- CF2O adsorbed on the Rh (100) facet: rev-vdW-DF2 (remark: some starts fell apart, so it may be short-lived) shortest bond from adsorbate O to surface Rh 2.10 Å, shortest bond from adsorbate C to surface Rh 2.07 Å, O-C bond length within the adsorbate 1.35 Å, longest C-F bond length within the adsorbate 1.43 Å